{"formula": "C on O's site with added H near the interface of amorphous Al2O3 on β-Ga2O3(-201)", "case": "3.4 Å into the β-Ga2O3 from interface 1", "xc": "r²SCAN", "remark": "one site in one model; includes a wider rearrangement of the stack; an unsure charge correction; its depth differs with its charge; the passivant doesn't stay bonded at the defect; not checked against measurements", "binding energy (positive if bound) relative to interstitial H 4.3 Å into the β-Ga2O3 (Fermi level at the VBM of β-Ga2O3) [eV]": -0.56}
{"formula": "BH₃* → BH₂* + H* on Rh(211) precovered with 1.7 hfac nm⁻²", "case": "1.78 nm² cell, hfac: hexafluoroacetylacetonate", "xc": "RPBE//rev-vdW-DF2", "remark": "not checked against measurements; the layer has a lower arrangement that the search missed; the search may have missed a lower arrangement of the layer", "Δ_rE for separately adsorbed species [eV]": -0.19}
{"formula": "amorphous indium gallium zinc oxide with an atomic ratio of In:Ga:Zn = 2:1:1", "case": "O atom (bonded to 4 In; 3.28 Å from the defect) at interstitial H (charge -1; as a hydroxyl; nearest metals In at 2.4 Å, Ga at 2.5 Å, In at 2.8 Å, In at 2.8 Å and In at 3.2 Å)", "xc": "r²SCAN", "remark": "not checked against measurements; a learned potential made the glass; it may ionize in a larger cell; metals trap two of the electrons, and in HSE06 such forms are almost never as stable as charge +1; includes a lasting rearrangement of the glass; without the cell's charged background, about 0.2 eV higher per unit of positive charge; with the core hole its sign may differ", "initial-state ΔBE(O 1s) vs. the O mean in the defect-free film [eV]": -0.02, "initial-state contribution to the O 1s binding energy shift, referenced to the same atom with no defect present [eV]": -0.01}
{"formula": "amorphous indium gallium zinc oxide with an atomic ratio of In:Ga:Zn = 2:1:3", "case": "In atom (neighbours O at 2.06, 2.07, 2.24, 2.25 and 2.42 Å; H at 1.95 Å; nearest metal In at 3.12 Å; 1.95 Å from the defect) at an O vacancy holding two H (charge +2; as one H on metal and a hydroxyl; the missing O was bonded to 2 In and 2 Zn; nearest metals In at 2.1 Å, In at 2.2 Å, Zn at 2.6 Å, Zn at 3.1 Å and Zn at 3.2 Å)", "xc": "LAK ΔSCF on r2SCAN geometries", "remark": "not checked against measurements; a learned potential made the glass; without the cell's charged background, about 0.2 eV higher per unit of positive charge", "In 3d BE shift vs. mean In BE of the defect-free film [eV]": 0.13}
{"formula": "hydroxyl-terminated hexagonal La₂O₃(0001) with a surface OH density of 10.0 nm⁻²", "case": "surface O atom (bonded to 2 La, and to Ta of the adsorbate; 0.1 Å above the adsorbate-free surface's top heavy atom) beside the adsorbed product of the step O-H* + Ta(NMe2)5 → O-Ta(NMe2)4* + HNMe2, θ = 0.83 nm⁻²", "xc": "HSE06 ΔSCF on r2SCAN+rVV10 geometries", "remark": "its lab check passed, but had no case like this; one of several forms of this termination; the surface is metastable, as it has a lower form; the product may have lower forms; a little less sure, as it converged slowly", "O 1s core-level binding energy (CLBE, from the surface's pre-adsorption vacuum level, aligned to one measured peak) [eV]": 532.81}
{"formula": "gas-phase dissociative electron attachment e⁻ + SnCl3(NHMe) → SnCl2(NHMe) + Cl⁻", "xc": "CCSD(T)//ωB97X-D3(BJ)", "remark": "not checked against measurements", "thermodynamic energy threshold E_thr at 0 K [eV]": 0.06}
{"formula": "α-AlF3(01-12) with one added AlF3 unit", "case": "ligand transfer F* + AlCl3 → Cl* + AlFCl2, which hands Cl to the added Al atom (originally bonded to 5 F), 1.92 nm² cell", "xc": "ωB97M-V//r2SCAN+rVV10", "remark": "not checked against measurements", "energy of the most stable bound state found, relative to the separated reactants [eV]": -2.72, "ΔE_reaction, most strongly bound state found to noninteracting products [eV]": 2.78}
{"formula": "substitutional C_Si at the coincidence-site interface of C54-structure TiSi₂(001) with a graphene bilayer", "case": "coverage one atom per 0.59 nm², 1:4 matching of surface cells, rotation 0.1°, graphene strain -2.8% and -3.4%, lattice setting a ≤ b ≤ c", "xc": "r2SCAN+rVV10", "remark": "not checked against measurements; an idealized interface, with no sites tried inside the graphene; the fracture surfaces are metastable", "free-surface segregation energy from its most stable form, off the lattice sites beside an empty Si site, in bulk TiSi2 (negative if bound) (solute on the TiSi2 fracture surface) [eV]": -2.81}
{"formula": "interstitial oxygen near the interfaces of a HfO₂/SiO₂ bilayer dielectric on Si(110)", "case": "depth 0.7 Å in a-SiO₂ from interface 1, top Si(110) face/SiO₂, binds to 2 Si in charge state 0 and to 2 Si in charge state -2", "xc": "HSE06", "remark": "one site in one model; the defect moves or rebonds away from this site", "net spin polarization N↑ − N↓ in charge state 0 [Bohr magnetons]": 0.00, "O–Si bond length, the shortest bond of the O atom, in charge state 0 [Å]": 1.651, "partial charge of the oxygen atom from intrinsic atomic orbitals, charge state 0 [e]": -0.91}
{"formula": "the reaction Ni(PF3)4(g) + 2 SiH2I2(g) → NiSi(s) + SiI4(g) + 4 PF3(g) + 2 H2(g)", "xc": "CCSD(T) with measured sublimation enthalpies and rev-vdW-DF2's formation energy of the solid", "ΔH_rxn(298 K) [eV]": 0.60}
{"formula": "alpha-quartz SiO2", "sg": "P3221", "case": "Ga on Si's site next to Zr on Si's site, charge 0, spin 1/2, about C1 symmetry, nucleus: Si with 4 O at 1.61 to 1.63 Å, 3.21 Å from the atom with the most spin", "xc": "HSE06", "remark": "HSE06, which gave the structure, may spread the hole too far", "Voronoi atomic spin population ρ [electrons]": 0.000}
{"formula": "polar orthorhombic (Pca21) HfO2 with Y on 6.25% of the cation sites and compensating vacancies on 1.56% of the O sites", "case": "(111) film at +3% biaxial strain, one quasi-random Hf30Y2O63 cell, uniform polarization reversal through the tetragonal structure", "xc": "LDA", "remark": "the same calculation in r2SCAN+rVV10 missed its lab check; the tetragonal structure is no minimum here, so the path may pass by others; real films switch at far lower fields", "intrinsic coercive field from the maximum slope of the switching path, forward [MV/cm]": 14.0, "intrinsic E_c from the steepest slope of the path (backward) [MV/cm]": 5.9}
{"formula": "AbBcBbA BcCaCcB to AbBcBbA CaAbAaC sliding transition of a parallel WGe₂N₄ bilayer", "case": "stacking listed bottom to top, anions in uppercase", "xc": "r2SCAN+rVV10", "remark": "not checked against measurements", "shear DW energy (FK model) [eV/nm]": 1.804, "tensile domain wall energy (Frenkel-Kontorova model) [eV/nm]": 3.069, "tensile domain wall width (Frenkel-Kontorova model) [nm]": 10.01}
{"formula": "RhAl", "sg": "Pm-3m", "case": "He migration by the interstitial mechanism, under 1 bar of He, as if the solution stayed dilute and no compound formed", "xc": "r2SCAN + harmonic transition-state theory", "remark": "not checked against measurements", "base-10 logarithm of the permeability in atoms per meter per second at 100 °C": -64.7, "base-10 logarithm of the permeability in atoms per meter per second at 400 °C": -28.2, "base-10 logarithm of the permeability in atoms per meter per second at 800 °C": -11.2}
{"formula": "monoclinic ZrO₂", "sg": "P2₁/c, #14", "case": "Al(Zr)–Hᵢ pair, charge -1, spin 1/2, about C1 symmetry, nucleus: O with 4 Zr at 2.16 to 2.28 Å, 2.18 Å from the atom with the most spin", "xc": "HSE06", "remark": "this charge is never the stable one; the sign means little, as η is near 1", "¹⁷O NQCC [MHz]": 0.44, "electric field gradient asymmetry parameter": 0.97}
{"formula": "amorphous gallium zinc oxide with an atomic Ga:Zn ratio of 1:1", "case": "O atom (bonded to 1 Ga and 3 Zn; 3.17 Å from the defect) at an O vacancy (charge +2; the missing O was bonded to 2 Ga and 1 Zn; nearest metals Ga at 2.0 Å, Ga at 2.1 Å, Zn at 2.5 Å, Ga at 3.3 Å and Ga at 3.4 Å)", "xc": "r²SCAN", "remark": "such values missed their lab check; a learned potential made the glass", "C_Q(¹⁷O) [MHz]": -3.62, "quadrupolar asymmetry parameter η_Q": 0.39}